First-principles data

PbBi2ZrO6 (space group R3) by MACE-MPA-0+D3(BJ) (machine-learned potential) → shear modulus (Hill average) 17.97 GPa, Young's modulus (Hill average) 49.93 GPa, elastic constant C11 142.4 GPa, elastic constant C12 117.7 GPa, elastic constant C13 50.30 GPa, elastic constant C33 65.85 GPa
W4S3Se5 (space group P3m1, No. 156), P3m1 ordering, 30% unlike pairs by PBE+D3(BJ) → volume 19 Å³/atom
Hf3ZrN2 (space group Amm2, No. 38), ε_[001] = +1.2%, uniaxial by PET-MAD-S 1.6 (machine-learned potential) → energy relative to the unstrained cell 2.078 meV/atom, uniaxial stress, positive in tension 3.411 GPa
AlBAs2 (space group Amm2, No. 38) by DFT-LDA → density of states within about 0.4 eV of the Fermi level 0.312 states/eV per atom